Computed values

Mn2AlSi in I4/mmm / r2SCAN meta-GGA / largest atomic moment: 2.99 μB / magnetisation: 0.00 T / size of the spin polarisation at Fermi level: 0.00 % / lead of parallel spins over the best other order: -52 meV per magnetic atom